First-principles data

r²SCAN+rVV10 run on SF6 on clean Rh(111), coverage 1.01 per nm², intact (remark: at best metastable, as a reacted form is lower in r2SCAN+rVV10) finished: closest-contact distance between adsorbate F and surface Rh atoms not bonded to each other = 3.07 Å, largest change in sulfur-fluorine bond length on adsorption = 0.006 Å